When 3C-SiC (F-43m) with Ga on 6.25% of the C sites (3.0×10²¹ cm⁻³) (periodic array of neutral dopants, at the undoped r2SCAN lattice, no spin-orbit coupling) is calculated with TASK on r2SCAN geometries (remark: not checked against measurements; its carriers are neither clearly free nor bound; the valence band edge is ill-defined), the theoretical mean energy of the minority-spin Ga p level in the gap (above the valence band edge) is 0.98 eV, the theoretical bottom of the minority-spin Ga p level in the gap (above the valence band edge) is 0.55 eV, the theoretical top of the minority-spin Ga p level in the gap (above the valence band edge) is 1.42 eV, the filling of the minority-spin Ga p level in the gap is 83 % and the share on Ga of the minority-spin Ga p level in the gap is 32 %.

When 3C-SiC (F-43m) with Ga on 1.56% of the C sites (7.6×10²⁰ cm⁻³) (periodic array of neutral dopants, at the undoped r2SCAN lattice, no spin-orbit coupling) is calculated with LAK on r2SCAN geometries (remark: not checked against measurements), the theoretical mean energy of the minority-spin Ga p level in the gap (above the valence band edge) is 1.26 eV, the theoretical bottom of the minority-spin Ga p level in the gap (above the valence band edge) is 0.92 eV, the theoretical top of the minority-spin Ga p level in the gap (above the valence band edge) is 1.51 eV, the filling of the minority-spin Ga p level in the gap is 67 % and the share on Ga of the minority-spin Ga p level in the gap is 30 %.

When cubic SiC (3C, F-43m) doped with 4.5×10²⁰ cm⁻³ Ga (0.926% of the C sites) (periodic dopants in the neutral charge state, lattice vectors of the r2SCAN-relaxed undoped host, spin-orbit effects omitted) is calculated with TASK on r2SCAN geometries (remark: not checked against measurements), the theoretical mean energy of the minority-spin Ga p level in the gap (above the valence band edge) is 1.15 eV, the theoretical bottom of the minority-spin Ga p level in the gap (above the valence band edge) is 1.11 eV, the theoretical top of the minority-spin Ga p level in the gap (above the valence band edge) is 1.20 eV, the filling of the minority-spin Ga p level in the gap is 67 % and the share on Ga of the minority-spin Ga p level in the gap is 30 %.